When MgAlNpO6 (P-31c) is calculated with DFT (r2SCAN), the electron effective mass m* is 26.00 m_e. When Ba2Pt4Bi3Sb (P-4m2) is calculated with r2SCAN+rVV10, the DOS(E_F) is 0.52 per eV per atom. We ran DFT (r2SCAN) on Zr6FeZn5 (Immm) and found that its maximum ρλ over the transport axes is 27.7 ×10⁻¹⁶ Ω m² and its current spin polarisation P is 37 %. When Y2Pd3Ga5 (Cmc21) is calculated with DFT (r2SCAN), the plasma frequency is 3.76 eV, the Fermi-surface rms average of v_F is 5.07 ×10⁵ m/s, the λ × ρ_0 is 18.7 ×10⁻¹⁶ Ω m², the minimum unscreened plasma frequency is 2.21 eV, the plasma frequency along the direction where it is highest is 5.17 eV and the ρλ along the most favorable axis is 10.4 ×10⁻¹⁶ Ω m². We ran r2SCAN+rVV10 on K2BeSiSe4 (Fddd) and found that its Be–Se nearest-neighbor distance is 2.26 Å, its Si–Se nearest-neighbor distance is 2.26 Å and its K–Se nearest-neighbor distance is 3.49 Å. When C₁₇H₁₅N₇O (P1̄) is calculated with r2SCAN+rVV10, the main component V_zz of the EFG tensor at O is -15.2 ×10²¹ V/m², the (V_xx − V_yy)/V_zz at the O site is 0.26, the O quadrupolar coupling constant C_Q (absolute value) is 9.41 MHz and the position of the highest-frequency peak in the oxygen NQR spectrum is 2.78 MHz. When CuPdS₆ (P1̄) is calculated with r2SCAN+rVV10, the volume is 19.5 Å3/atom. We ran DFT (r2SCAN) on Sm₃Co₂Ge₄ (C2/m) and found that its elastic shear modulus is 55.9 GPa, its Young's modulus is 139 GPa, its Poisson ratio is 0.25, its ρ_calc is 8.04 g/cm^3, its bulk modulus under hydrostatic loading is 91.5 GPa and its universal anisotropy factor A_U is 0.57. We ran DFT (r2SCAN) on titania(B) and found that its average net Bader charge per Ti atom is 2.35 e and its average net Bader charge per O atom is -1.18 e. We ran DFT (r2SCAN) on Ca₂Ru₂Ge₂C (C2/m) and found that its average QTAIM atomic volume of Ca is 13.5 Å³, its average QTAIM atomic volume of Ru is 20.4 Å³, its average QTAIM atomic volume of Ge is 22.6 Å³ and its average QTAIM atomic volume of C is 13.9 Å³. When Cr₂F₇ (Imma) is calculated with r2SCAN+U, the pressure coefficient of the band gap dE_g/dP is 4.1 meV/GPa, the theoretical bandgap volume deformation potential α_V is -0.07 eV, the theoretical change in the smallest direct energy gap per unit volumetric strain is -0.07 eV, the logarithmic volume derivative of the magnetic moment is 0.02 and the bulk modulus under hydrostatic loading is 17.8 GPa. When K2AgFeF6 (Fm-3m) is calculated with r2SCAN+U shifted to the HSE06 gap, the optical absorption edge at 10 μm⁻¹ (direct transitions only) is 4.50 eV, the coefficient of direct absorption for 589 nm light is 0.00 per μm and the ideal PCE at 0.5 μm absorber thickness (direct transitions only) is 0.3 %. When AgGeIrO₆ (C2/c) is calculated with DFT (r2SCAN), the B/G is 2.58, the speed of longitudinal sound waves is 4.77 km/s, the sound velocity v_T (shear mode) is 2.41 km/s, the average speed of sound is 2.70 km/s, the Debye temperature θ_D is 357 K and the amorphous limit of the lattice thermal conductivity is 1.0 W/m·K. We ran DFT (r2SCAN) on LiSrNb₂O₆F (I4̄m2) and found that its volume is 13.5 Å3/atom. We ran r2SCAN+rVV10 on C4H14F5N2Sc (Ibam) and found that its C11 is 32.4 GPa, its C12 is 25.4 GPa, its C13 is 22.1 GPa, its C22 is 47.9 GPa, its C23 is 35.9 GPa and its C33 is 101 GPa. When vanadium aluminium carbide MAX phase (P6₃/mmc) is calculated with DFT (r2SCAN), the volume is 11.8 Å3/atom.